Ti2Pd3Ag (P4/mmm) | r2SCAN meta-GGA | unscreened intraband plasma energy: 4.02 eV | smallest principal value of unscreened ħω_p: 3.60 eV | energy of the lowest-lying plasmon: 9.83 eV | −ε$_{1}$/ε$_{2}$ at 633 nm: 0.01 | solar absorptance α$_{s}$ (opaque): 43 % | daylight transmission at 10 nm thickness: 33 %
intermetallic Pd$_{2}$In$_{2}$Bi (P4/mbm) | r2SCAN meta-GGA | calculated band gap with SOC: 0.00 eV
intermetallic LaAg$_{4}$In (F-43m) | r2SCAN meta-GGA | electron occupation of the 5d subshell per lanthanum atom: 2.3 | mean energy of the filled lanthanum 5d states measured from the valence band edge: -2.67 eV | electron occupation of the 4f subshell per lanthanum atom: 0.2 | mean energy of the filled lanthanum 4f states measured from the valence band edge: -1.70 eV | electron occupation of the 4d subshell per silver atom: 9.8 | mean energy of the filled silver 4d states measured from the valence band edge: -4.97 eV
C19H17NS2 (P-1) | r2SCAN+rVV10 | hull distance: 171 meV/atom | crystal binding energy relative to isolated atoms: 5.05 eV per atom | theoretical density: 1.38 g/cm³
intermetallic Y$_{3}$RhZn$_{8}$ (R3m) | r2SCAN meta-GGA | incompressibility: 81 GPa
K$_{2}$Zr(C$_{2}$O$_{4}$)$_{3}$·2H$_{2}$O (C2/c) | r2SCAN + SOC | spin-splitting energy ΔE (VB): 0.00 meV | linear-in-k valence-band spin-splitting parameter: 0.00 eV Å | conduction band spin-splitting energy: 0.00 meV | linear spin-splitting coefficient of the conduction band: 0.00 eV Å
Cd3In2Se3S3 (R3) | r2SCAN+rVV10 | calculated smallest direct gap: 1.34 eV
strontium indium selenide SrInSe$_{2}$ (P1) | r2SCAN+rVV10 | density of states effective mass for electrons: 0.33 m0 | electron effective density of states (Nc) at room temperature: 4.7e+18 cm⁻³ | E$_{CB2}$ − E$_{CB1}$: 0.87 eV | hole effective mass m$_{p}$*: 0.81 m0 | valence band DOS mass: 1.3 m0 | effective valence band density of states (300 K): 3.8e+19 cm⁻³